First-principles data

We ran DFT-PBEsol on tetragonal hafnium titanium oxide Hf2TiO6 (I4/mmm) and found that its a-axis lattice constant is 3.500 angstrom, its c is 14.84 angstrom, its ρ is 9.149 g/cm3 and its mean distance to the closest neighbouring atom is 2.134 angstrom.
We ran PET-OMAD-S (machine-learned potential) on trigonal AlBN3Sc (P3m1) (fixed GaAlBN3 cell) and found that its lowest zone-center optical phonon frequency (negative if imaginary) is -63.98 cm⁻¹.
We ran DFT-PBEsol on rhombohedral lead cadmium selenide PbCdSe2 (R3m) and found that its cell volume per atom is 32.9 A^3/atom.
When Nb2VRu5B2 (P4/mbm) is calculated with DFT-PBE, the formation energy from the elements is -0.47 eV per atom.